Simulation summary

We ran HSEsol on a (010)-cut slab of calcium manganese oxide Ca$_2$MnO$_4$ (film thickness ~14 Å, plane indexed on the ordered lattice, Pb replacing the outermost Ca atoms) and found that its highest spin moment of any atom is 2.836 μ_B.
We ran HSE on monoclinic lanthanum tungsten oxide La$_2$W$_3$O$_{12}$ (C2/c, No. 15) and found that its calculated band-gap energy is 5.26 eV.
When Sr substituting for Ba in BaCa3Ir (R-3m) (1 in 7) is calculated with r²SCAN+SOC, the mean density of states in a window of roughly ±0.4 eV centred on E$_F$ is 0.714 states/eV per atom.
When a P dopant on a C site in rhombohedral yttrium carbide Y$_5$C (R$\bar{3}$m, No. 166) (1 of 4 replaced) is calculated with GAM (remark: doubtful: it includes the strain energy of another functional's geometry), the ΔE$_{sub}$ is -2.01 eV.
When the (001) orthorhombic lead oxide PbO$_2$ surface (Pnma, No. 62) (film 11.3 angstroms in thickness) is calculated with AM05, the conduction band minimum below the vacuum level is 7.20 eV.
We ran HISS on the (100) orthorhombic IrSbS surface (Pca2$_1$, No. 29) (film 9.0 angstroms in thickness) and found that its conduction band minimum below the vacuum level is 4.46 eV.
When the (11$\bar{2}$0) hexagonal titanium tantalum aluminum nitride TiTaAlN surface (P$\bar{6}$m2, No. 187) (film 7.5 angstroms in thickness) is calculated with HSE (remark: doubtful: it includes the strain energy of another functional's geometry), the surface energy per unit area is 2.41 J/m^2.
We ran r²SCAN on a neutral Fe vacancy in FeCo3Si4 (R3) (32-atom cell) and found that its mean density of states in a window of roughly ±0.4 eV centred on E$_F$ is 0.341 states/eV per atom, its DOS spin polarization near E$_F$ is -9.53 % and its highest spin moment of any atom is 0.792 μ_B.